formula; case; method; remark; result
a Ge dangling bond (backed by two Si and one Ge) with added F near the interface of SiO2 on relaxed Si0.75Ge0.25(001); 0.9 Å into the Si0.75Ge0.25 from interface 1; DFT-HSE06; "one site in one model; the passivant doesn't stay bonded at the defect; the defect moves or rebonds away from this site; this method missed its lab check"; isotropic Ge-73 hyperfine coupling of the atom with the most spin (charge state -1) -184.9 MHz
Ge vacancy near the Al2O3/Ge(001) interface; in Ge, 4.7 Å from interface 1 (upper Ge(001) face in contact with Al2O3), site coordinated by 4 Ge; DFT-HSE06; "one site in one model; this method missed its lab check"; isotropic Ge-73 hyperfine coupling of the atom with the most spin (charge state +1) -147.4 MHz